Computed values

compound & space group & theory & result \\
\hline
C16H14Br2N2O2 & P2_1/c, No. 14 & r²SCAN + SOC & valence spin splitting 0.00 meV; valence spin splitting coefficient α 0.00 eV Å; conduction spin splitting 0.00 meV; conduction spin splitting coefficient α 0.00 eV Å \\
MgZr(BO3)2 & R-3, No. 148 & r²SCAN + SOC & valence spin splitting 0.00 meV; valence spin splitting coefficient α 0.00 eV Å; conduction spin splitting 0.00 meV; conduction spin splitting coefficient α 0.00 eV Å \\
Cs2Ti(BO3)2 & R-3m, No. 166 & r²SCAN + SOC & valence spin splitting 0.00 meV; valence spin splitting coefficient α 0.00 eV Å; conduction spin splitting 0.00 meV; conduction spin splitting coefficient α 0.00 eV Å \\
Ba2GaGeN & P21/m & r²SCAN + SOC & valence spin splitting 0.00 meV; valence spin splitting coefficient α 0.00 eV Å; conduction spin splitting 0.00 meV; conduction spin splitting coefficient α 0.00 eV Å \\
Ba2BeP2 & Ibam, No. 72 & r²SCAN + SOC & valence spin splitting 0.00 meV; valence spin splitting coefficient α 0.00 eV Å; conduction spin splitting 0.00 meV; conduction spin splitting coefficient α 0.00 eV Å \\
C26H26N2O3S & P1, No. 1 & r²SCAN + SOC & valence spin splitting 0.00 meV; conduction spin splitting 0.00 meV \\
Na2BeS2 & Ibam, No. 72 & r²SCAN + SOC & valence spin splitting 0.00 meV; valence spin splitting coefficient α 0.00 eV Å; conduction spin splitting 0.00 meV; conduction spin splitting coefficient α 0.00 eV Å \\
Ba2GaSbS5 & Pnma, No. 62 & r²SCAN + SOC & valence spin splitting 0.00 meV; valence spin splitting coefficient α 0.00 eV Å; conduction spin splitting 0.00 meV; conduction spin splitting coefficient α 0.00 eV Å \\
Rb2SrCdBr6 & P2_1/c, No. 14 & r²SCAN + SOC & valence spin splitting 0.00 meV; valence spin splitting coefficient α 0.00 eV Å; conduction spin splitting 0.00 meV; conduction spin splitting coefficient α 0.00 eV Å \\
C16H16N2O4Se & C2/c, No. 15 & r²SCAN + SOC & valence spin splitting 0.00 meV; valence spin splitting coefficient α 0.00 eV Å; conduction spin splitting 0.00 meV; conduction spin splitting coefficient α 0.00 eV Å \\
CsBCl4 & P4_2/nmc, No. 137 & r²SCAN + SOC & valence spin splitting 0.00 meV; valence spin splitting coefficient α 0.00 eV Å; conduction spin splitting 0.00 meV; conduction spin splitting coefficient α 0.00 eV Å \\
FrNi2Se3 & R-3m, No. 166 & r²SCAN + SOC & valence spin splitting 0.00 meV; valence spin splitting coefficient α 0.00 eV Å; conduction spin splitting 0.00 meV; conduction spin splitting coefficient α 0.00 eV Å \\
α-GeSe & Pnma & r²SCAN + SOC & valence spin splitting 0.00 meV; valence spin splitting coefficient α 0.00 eV Å; conduction spin splitting 0.00 meV; conduction spin splitting coefficient α 0.00 eV Å \\
KGaZrBr6 & P-31c, No. 163 & r²SCAN + SOC & valence spin splitting 0.00 meV; valence spin splitting coefficient α 0.00 eV Å; conduction spin splitting 0.00 meV; conduction spin splitting coefficient α 0.00 eV Å \\
K3AgPb2O6 & C2/m & r²SCAN + SOC & valence spin splitting 0.00 meV; valence spin splitting coefficient α 0.00 eV Å; conduction spin splitting 0.00 meV; conduction spin splitting coefficient α 0.00 eV Å \\
C36H12F4N4 & P-1, No. 2 & r²SCAN + SOC & valence spin splitting 0.00 meV; valence spin splitting coefficient α 0.00 eV Å; conduction spin splitting 0.00 meV; conduction spin splitting coefficient α 0.00 eV Å \\
Tl2Pb2USe6 & C2/m, No. 12 & r²SCAN + SOC & valence spin splitting 0.00 meV; valence spin splitting coefficient α 0.00 eV Å; conduction spin splitting 0.00 meV; conduction spin splitting coefficient α 0.00 eV Å \\
Na2AgSbCl8 & P2/m, No. 10 & r²SCAN + SOC & valence spin splitting 0.00 meV; valence spin splitting coefficient α 0.00 eV Å; conduction spin splitting 0.00 meV; conduction spin splitting coefficient α 0.00 eV Å \\
K2PbI4 & Cmmm, No. 65 & r²SCAN + SOC & valence spin splitting 0.00 meV; valence spin splitting coefficient α 0.00 eV Å; conduction spin splitting 0.00 meV; conduction spin splitting coefficient α 0.00 eV Å \\
C28H34N4O4 & P-1 & r²SCAN + SOC & valence spin splitting 0.00 meV; valence spin splitting coefficient α 0.00 eV Å; conduction spin splitting 0.00 meV; conduction spin splitting coefficient α 0.00 eV Å \\
Na2ZnTi3O8 & R3m, No. 160 & r²SCAN + SOC & valence spin splitting 0.00 meV; conduction spin splitting 0.00 meV \\
Na4UO2(CO3)3 & P-3c1, No. 165 & r²SCAN + SOC & valence spin splitting 0.00 meV; valence spin splitting coefficient α 0.00 eV Å; conduction spin splitting 0.00 meV; conduction spin splitting coefficient α 0.00 eV Å \\
Cs2NaAs & P6_3/mmc, No. 194 & r²SCAN + SOC & valence spin splitting 0.00 meV; valence spin splitting coefficient α 0.00 eV Å; conduction spin splitting 0.00 meV; conduction spin splitting coefficient α 0.00 eV Å \\
beta-Mg3As2 & - & r²SCAN + SOC & valence spin splitting 0.00 meV; valence spin splitting coefficient α 0.00 eV Å; conduction spin splitting 0.00 meV; conduction spin splitting coefficient α 0.00 eV Å \\
K3LaP2S8 & P2_1/c, No. 14 & r²SCAN + SOC & valence spin splitting 0.00 meV; valence spin splitting coefficient α 0.00 eV Å; conduction spin splitting 0.00 meV; conduction spin splitting coefficient α 0.00 eV Å \\
CsPtCuH6 & P312, No. 149 & r²SCAN + SOC & valence spin splitting 37 meV; valence spin splitting coefficient α 0.23 eV Å; conduction spin splitting 86 meV \\
TiF4 & I4/mmm, No. 139 & r²SCAN + SOC & valence spin splitting 0.00 meV; valence spin splitting coefficient α 0.00 eV Å; conduction spin splitting 0.00 meV; conduction spin splitting coefficient α 0.00 eV Å \\
At2Br & C2, No. 5 & r²SCAN + SOC & valence spin splitting 27 meV; valence spin splitting coefficient α 0.20 eV Å; conduction spin splitting 190 meV \\
Ba2WS5 & I4mm, No. 107 & r²SCAN + SOC & valence spin splitting 0.00 meV; conduction spin splitting 3 meV; conduction spin splitting coefficient α 0.16 eV Å \\
PdSe2O5 & C2/c, No. 15 & r²SCAN + SOC & valence spin splitting 0.00 meV; valence spin splitting coefficient α 0.00 eV Å; conduction spin splitting 0.00 meV; conduction spin splitting coefficient α 0.00 eV Å \\
PdSe2Br6 & P-1 & r²SCAN + SOC & valence spin splitting 0.00 meV; valence spin splitting coefficient α 0.00 eV Å; conduction spin splitting 0.00 meV; conduction spin splitting coefficient α 0.00 eV Å \\
Ra2PtH4 & I4/mmm & r²SCAN + SOC & valence spin splitting 0.00 meV; valence spin splitting coefficient α 0.00 eV Å; conduction spin splitting 0.00 meV; conduction spin splitting coefficient α 0.00 eV Å \\